Simulation summary

[GGA-PBE] Mg3CuCl8, freestanding sheet, in-plane ε_xx = ε_yy = -0.8%: net spin moment = 0.08 μB/atom
[MACE-MPA-0 (machine-learned potential)] SrFe2SnO6 [P4/mmm] (remark: without LO-TO splitting): ω_max(Γ) = 522 cm^-1
[GGA-PBEsol] Na3Au [Fm-3m, cubic]: density of electronic states g(E) within roughly 0.2 eV on either side of the Fermi level = 0.283 states/eV per atom, average Fermi velocity = 8.072 10⁵ m/s, G_VRH = 7.45 GPa, VRH Young's modulus = 20.06 GPa, C11 = 24.30 GPa, C12 = 20.59 GPa
[GGA-PBE] W2Mn3As4 [P63/mmc, hexagonal]: volume per atom = 17.0 A^3/atom
[GGA-PBE] Mg5ZnO6 [C2/m, monoclinic]: shortest O nearest-neighbour distance = 2.111 Å, distance from O to its farthest first-shell neighbor = 2.163 Å
[GFN1-xTB (tight binding)] wurtzite GaAs [P63mc, hexagonal]: polycrystalline transverse sound velocity = 2.459 km/s, elastic-constant Debye temperature T_D = 282.3 K [measured: GaAs (F-43m): transverse speed of sound = 3.35 km/s (300 K); GaAs (zinc blende, F-43m): Debye temperature = 360 K (calorimetric)]
[r2SCAN meta-GGA] HfGe2Si3N8 [Pm, monoclinic]: calculated direct band gap = 3.161 eV
[DFT-LDA] Al6PAs3Sb2 [Pmm2]: conduction-band effective mass = 0.38 m_e
[r2SCAN meta-GGA] ScGa2In3N6 [C2/m, monoclinic], uniaxial [001] strain of +3%: m_h* (harmonic average over directions) = 0.628 m_e, energy relative to the unstrained structure = 9.260 meV atom⁻¹, uniaxial stress (+ tensile, − compressive) = 8.519 GPa
[HSE06@PBE] SiCO4 [P21, monoclinic], -1.2% (001) biaxial strain: calculated direct band gap = 8.517 eV
[DFT-LDA] NbIrCoNi [Pmmm, orthorhombic]: density of electronic states g(E) within roughly 0.2 eV on either side of the Fermi level = 0.791 states/eV per atom, average Fermi velocity = 2.634 10⁵ m/s, spin polarization around the Fermi energy = -20.46 %, largest local magnetic moment (spin contribution) = 0.294 Bohr magnetons
[GGA-PBEsol] Sc2GaAlO6 [P-6m2, hexagonal]: unit-cell parameter a = 3.254 Å, c = 11.61 Å, calculated density = 4.408 g cm⁻³, mean nearest-neighbor separation = 1.939 Å, shortest Al nearest-neighbour distance = 1.857 Å, distance from Al to its farthest first-shell neighbor = 1.879 Å
[PET-MAD-S 1.6+D3(BJ) (machine-learned potential)] In5P3Sb2 [R3m, rhombohedral]: formation energy per atom = -0.25 eV atom⁻¹
[GW (G0W0@PBE)] Si3Ge2Sn [Imm2, orthorhombic], +1% (001) biaxial strain: calculated direct band gap = 0.634 eV
[DFT-LDA] Ti4MoC2N3 [R3m]: formation energy per atom = -1.63 eV atom⁻¹
[GGA-PBEsol] HfTa2 [Fd-3m, cubic]: density of electronic states g(E) within roughly 0.2 eV on either side of the Fermi level = 2.039 states/eV per atom